Calculated properties

[PBE0-D3(BJ)] gas-phase reaction AlCpMe2 → AlMe2 + Cp (remark: not checked against measurements): bond dissociation enthalpy (BDE) at 298 K = 326.5 kJ/mol, ΔrS(298 K, 1 bar) = 183 J/(mol K)
[PBE0-D3(BJ)] gas-phase reaction AlCl2(NEt2) → AlCl2 + NEt2 (remark: not checked against measurements): bond dissociation enthalpy (BDE) at 298 K = 363.0 kJ/mol, ΔrS(298 K, 1 bar) = 189 J/(mol K)
[ωB97M(2)//PBE0-D3(BJ)] the gas-phase reaction Ir(thd)(cod) → Ir(thd) + cod, cod: 1,5-cyclooctadiene, thd: 2,2,6,6-tetramethyl-3,5-heptanedionato (remark: not checked against measurements): bond dissociation enthalpy (BDE) at 298 K = 516.5 kJ/mol
[ωB97M-V//PBE0-D3(BJ)] the gas-phase reaction NbF5(thf) → NbF5 + THF, thf: tetrahydrofuran (remark: not checked against measurements): bond dissociation enthalpy (BDE) at 298 K = 112.8 kJ/mol, ΔrG (298 K, 1 bar) = 64 kJ/mol, ΔrG (500 K, 1 bar) = 30 kJ/mol, ΔrG (700 K, 1 bar) = -3 kJ/mol
[ωB97M-V//PBE0-D3(BJ)] the gas-phase reaction SiF3(SH) → SiF3 + SH (remark: not checked against measurements): bond dissociation enthalpy (BDE) at 298 K = 411.1 kJ/mol, ΔrG (298 K, 1 bar) = 367 kJ/mol, ΔrG (500 K, 1 bar) = 337 kJ/mol, ΔrG (700 K, 1 bar) = 308 kJ/mol
[r2SCAN-D4//PBE0-D3(BJ)] gas-phase reaction SiF3(Me-amd) → SiF3 + Me-amd, Me-amd: N,N'-dimethylacetamidinato (remark: not checked against measurements): bond dissociation enthalpy (BDE) at 298 K = 427.4 kJ/mol
[PBE0-D3(BJ)] gas-phase reaction HfCl3(OH) → HfCl3 + OH (remark: not checked against measurements): bond dissociation enthalpy (BDE) at 298 K = 539.9 kJ/mol, ΔrS(298 K, 1 bar) = 143 J/(mol K)
[r2SCAN-D4//PBE0-D3(BJ)] gas-phase reaction Ge(OEt)2 → Ge(OEt) + OEt (remark: not checked against measurements): bond dissociation enthalpy (BDE) at 298 K = 368.2 kJ/mol